With r2SCAN+rVV10, we obtain for a C atom (bonded to 3 H and Al; one of 5 alike) of intact adsorbed Al2Me6 on α-cristobalite SiO2(101) slab with single (Q3) silanols at a coverage of 4.9 nm⁻² (surface coverage 0.61 nm⁻²) (remark: partly dissociated, with a bond stretched by over 18%) a shortest bond length C-H of 1.09 Å, a longest bond length C-H of 1.10 Å, a bond length C-Al of 1.96 Å and a height above the adsorbate-free surface's top heavy atom of 1.3 Å.